Compound	Space group	System	Functional	Remark	Substitution energy [eV]
W$_2$C	P$\bar{3}$1m	Na$_\text{W}$ defect, substitution level 1/18	DFT-r2SCAN	-	1.47
ZnIr2Se4	I41/amd	P substituting for Se, 1 in 16	DFT-PBEsol	-	0.32
Al$_3$V$_5$	C2/m	Nb$_\text{V}$ defect (next to 4 Al and 8 V), substitution level 1/20	r2SCAN+SOC	doubtful: it includes the strain energy of another functional's geometry	0.14
ZnGaAsS	R3m	In substituting for Ga, 1 in 13	PET-MAD-S 1.6+D3(BJ) (machine-learned potential)	-	0.45
WNb$_2$TaS$_8$	Pmm2	Cl$_\text{S}$ defect (next to 1 Nb and 2 Ta), substitution level 1/16	HSE06+D3(BJ)	doubtful: it includes the strain energy of another functional's geometry	-0.73
BaRb$_2$O$_2$	C2/m	F$_\text{O}$ defect, substitution level 1/14	DFT-PBEsol	-	-3.04
Pt$_3$Ge$_2$	Cmcm	Sn$_\text{Ge}$ defect (7-fold site), substitution level 1/12	DFT-r2SCAN	-	0.16
La3CuSiS7	P63	Ga substituting for Si, 1 in 4	r2SCAN+D3(BJ)-ATM	-	1.21
CN	Pnnm	As substituting for C, 1 in 16	DFT-r2SCAN	-	7.25
tetragonal VLaO$_4$	I4$_1$/amd	Ca$_\text{La}$ defect, substitution level 1/6	r2SCAN+rVV10	-	4.68
Ga$_2$InP$_2$Sb	Imm2	Se$_\text{P}$ defect (next to 4 Ga), substitution level 1/10	DFT-PBEsol	-	0.19
MnTaGe	P$\bar{6}$2m	Zr$_\text{Ta}$ defect, substitution level 1/9	MACE-MPA-0 (machine-learned potential)	-	-0.86
YCaSe$_2$	R$\bar{3}$m	P$_\text{Se}$ defect, substitution level 1/14	SevenNet-0 (machine-learned potential)	-	0.11
ordered Sn$_{0.1}$Ge$_{0.9}$	Cm	In$_\text{Ge}$ defect (site 4 of 5), substitution level 1/27	WC	doubtful: it includes the strain energy of another functional's geometry	0.51
SrPdZnGe2	I-4m2	In substituting for Pd, 1 in 5	DFT-HSE06	doubtful: it includes the strain energy of another functional's geometry	1.18
CaMgGe	P4/nmm	Sb substituting for Ge, 1 in 8	DFT (LDA)	doubtful: it includes the strain energy of another functional's geometry	-0.15